Calculated properties

As2 K2 Mn1 (Ibam, #72), (010) slab; RPBE (remark: on (010), next to As, K and Mn); RPBE energy barrier for dissociative chemisorption of N2(g): 3.49 eV; E_ads(dissociated N2, adjacent fragments, RPBE): 1.52 eV
Cu1 Ga3 Hf2 (Cm, #8), (111) slab; RPBE (remark: on the HfGa side of (111), next to Ga and Hf); RPBE energy barrier for dissociative chemisorption of N2(g): 0.23 eV; dissociation barrier of adsorbed N2 (RPBE): 0.71 eV; RPBE transition-state energy for N2 dissociation: 0.23 eV; E_ads(dissociated N2, adjacent fragments, RPBE): -2.14 eV
Mn3 Ti1 (Cm, #8), (110) slab; RPBE (remark: on the Ti2Mn side of (110), nearest to Mn); RPBE energy barrier for dissociative chemisorption of N2(g): 0.07 eV
Cu1 Ga3 Tm1 (I4mm, #107), (112) slab; RPBE (remark: on the Ga side of (112), next to Ga and Tm); RPBE energy barrier for dissociative chemisorption of N2(g): 2.14 eV
P1 Ru1 Tm1 (P-62m, #189), (11-21) slab; RPBE (remark: on the TmP side of (11−21), next to Ru and Tm); RPBE energy barrier for dissociative chemisorption of N2(g): 1.07 eV; dissociation barrier of adsorbed N2 (RPBE): 1.49 eV; RPBE transition-state energy for N2 dissociation: 1.067 eV; E_ads(dissociated N2, adjacent fragments, RPBE): 0.68 eV
Al4 Fe3 Mn2 (P-3m1, #164), (10-13) slab; RPBE (remark: on (10−13), next to Al, Fe and Mn); RPBE energy barrier for dissociative chemisorption of N2(g): 1.21 eV; E_ads(dissociated N2, adjacent fragments, RPBE): -1.56 eV; RPBE transition-state energy for N2 dissociation: 1.206 eV
P1 Se2 Tb3 (Immm, #71), (010) slab; RPBE (remark: on (010), next to P and Tb); RPBE energy barrier for dissociative chemisorption of N2(g): 2.87 eV; E_ads(dissociated N2, adjacent fragments, RPBE): -0.17 eV
Fe7Al (I4/mmm), (001) surface; RPBE (remark: on the Fe side of (001), next to Fe); RPBE energy barrier for dissociative chemisorption of N2(g): 1.01 eV; dissociation barrier of adsorbed N2 (RPBE): 1.23 eV; RPBE transition-state energy for N2 dissociation: 1.006 eV; E_ads(dissociated N2, adjacent fragments, RPBE): -1.50 eV